Calculated properties

With r2SCAN+U, with HSE06's ε∞, we obtain for Ti5Mn6Ge7O30 (space group P-1, No. 2) a top of the phonon spectrum at Γ with the LO–TO correction applied of 906 cm^-1 and a static birefringence of 2.95. Calculations on Mn4Sr3BaO12 (space group P-6m2, No. 187) with r2SCAN+U, with HSE06's ε∞ yield a top of the phonon spectrum at Γ with the LO–TO correction applied of 798 cm^-1 and a maximum principal refractive index n_max of 2.51. Calculations on V3Ta3Ti2O16 (space group P-1, No. 2) with r2SCAN, with HSE06's ε∞ yield a top of the phonon spectrum at Γ with the LO–TO correction applied of 852 cm^-1 and a maximum principal refractive index n_max of 2.40. Calculations on Gd9Ti6NbO28 (space group R-3m) with r2SCAN, with HSE06's ε∞ yield a top of the phonon spectrum at Γ with the LO–TO correction applied of 796 cm^-1 and a maximum principal refractive index n_max of 2.22. With r2SCAN+U, with HSE06's ε∞, we obtain for MoO2H (space group R3m, No. 160) a top of the phonon spectrum at Γ with the LO–TO correction applied of 2645 cm^-1. Calculations on gamma-Fe2SiO4 (space group Fd-3m) with r2SCAN+U, with HSE06's ε∞ yield a top of the phonon spectrum at Γ with the LO–TO correction applied of 959 cm^-1 and a wavenumber span over which the real part of the dielectric function ε1 is negative, within 770 to 1250 cm⁻¹ of 107 cm^-1. Calculations on MnMg4Te4S (space group I-4, No. 82) with r2SCAN+rVV10, with HSE06's ε∞ yield a top of the phonon spectrum at Γ with the LO–TO correction applied of 346 cm^-1. With r2SCAN, with HSE06's ε∞, we obtain for TiTaVO6 (space group P-421m) a top of the phonon spectrum at Γ with the LO–TO correction applied of 851 cm^-1 and a maximum principal refractive index n_max of 2.41. With r2SCAN+U, with HSE06's ε∞, we obtain for MnTiSiO5 (space group C2/c) a top of the phonon spectrum at Γ with the LO–TO correction applied of 1031 cm^-1. Calculations on Mo4RhCr3Cu6O24 (space group C2/c, No. 15) with r2SCAN, with HSE06's ε∞ yield a top of the phonon spectrum at Γ with the LO–TO correction applied of 762 cm^-1 and a maximum principal refractive index n_max of 2.79. With r2SCAN+U, with HSE06's ε∞, we obtain for Sn2Ti5Cu7Na14O28 (space group C2/m, No. 12) a top of the phonon spectrum at Γ with the LO–TO correction applied of 679 cm^-1 and a static birefringence of 3.54. With r2SCAN+U, with HSE06's ε∞, we obtain for VCrCa2O6 (space group P21/c, No. 14) a top of the phonon spectrum at Γ with the LO–TO correction applied of 793 cm^-1 and a maximum principal refractive index n_max of 2.49. Calculations on Ti3Mn2GeO12 (space group Cmmm, No. 65) with r2SCAN+U, with PBEsol+U's ε∞ yield a top of the phonon spectrum at Γ with the LO–TO correction applied of 809 cm^-1 and a static birefringence of 2.11. With r2SCAN+U+rVV10, with HSE06's ε∞, we obtain for AlCuF5 (space group C2/c, No. 15) a top of the phonon spectrum at Γ with the LO–TO correction applied of 806 cm^-1 and a total width of the hyperbolic bands of 391 cm^-1. Calculations on Ti6FeSbO16 (space group C2/m, No. 12) with r2SCAN, with PBEsol+U's ε∞ yield a top of the phonon spectrum at Γ with the LO–TO correction applied of 804 cm^-1. With r2SCAN+U, with HSE06's ε∞, we obtain for VRh11O18 (space group P3, No. 143) a top of the phonon spectrum at Γ with the LO–TO correction applied of 655 cm^-1.